Computed values

## Sc3InGaN5 in I4mm, +0.5% uniaxial strain along [001]
DFT-PBE results
energy relative to the unstrained structure: 0.204 meV atom⁻¹
σ_uniaxial (tensile > 0): 1.095 GPa

## Sn2GeSiO6 in R3, rhombohedral
DFT-PBEsol results
ρ: 5.099 g/cm³
mean nearest-neighbor separation: 1.874 Å
a-axis lattice constant: 4.849 Å
c: 20.82 Å
⟨dNN⟩ (Sn site, 6-fold coordination): 2.710 Å

## ZrTiSiGe in Pmm2, orthorhombic, -1.5% uniaxial strain along [100]
DFT-PBEsol results
theoretical Eg: 0.00 eV

## CdVBiO6 in P-1
PET-MAD-S 1.6 (machine-learned potential) results
remark: without LO-TO splitting
top zone-centre optical mode: 904 cm⁻¹

## PdCuCoSn in P3m1, trigonal
vdW-DF-C09 results
ΔHf: 0.24 eV/atom

## ScGaAl2O6 in R3, rhombohedral
SevenNet-0 (machine-learned potential) results
single-crystal elastic constant C44: 92.76 GPa

## Cd3PBi in Cmme, orthorhombic, at 2 GPa
DFT-PBEsol results
distance from Bi to its farthest first-shell neighbor: 3.309 Å
relative volume variation: -3.827 %

## WMoS4, sheet, -1.5% biaxial strain in its plane
RPBE results
VBM depth below vacuum: 5.60 eV

## MgCoO2 in Pmn2_1, orthorhombic
PET-OMat-S (machine-learned potential) results
cell volume per atom: 12.3 Å^3/atom

## PbTaGe2 in Pmm2, orthorhombic
PET-OMAD-S (machine-learned potential) results
cell volume per atom: 25.0 Å^3/atom

## Si2GeO6 in C2, monoclinic, +0.8% biaxial strain in the (010) plane
DFT-PBE results
frequency of the lowest Γ-point optical mode (negative values denote imaginary frequencies): 111.0 cm⁻¹

## BaSnHf2O6 in Pmm2, orthorhombic
PBE0@PBE results
theoretical direct gap Eg,dir: 4.941 eV

## Sb, sheet, +1% biaxial strain in its plane
DFT-PBEsol results
WF: 3.86 eV

## BiNbS2Se2, sheet, +4.5% biaxial strain in its plane
DFT-PBEsol results
energy relative to the unstrained structure: 32.65 meV atom⁻¹
mean in-plane 2D stress (positive = tensile): 2.550 N/m

## Ni3CuAl4 in R-3m, rhombohedral
DFT-PBE results
DOS within ~0.2 eV of EF: 0.339 states/eV per atom

## SnSi3O8 in C2, +2% biaxial strain in the (001) plane, other dimensions held
DFT-PBE results
mean nearest-neighbor separation: 1.656 Å
shortest Si nearest-neighbour distance: 1.621 Å
distance from Si to its farthest first-shell neighbor: 1.641 Å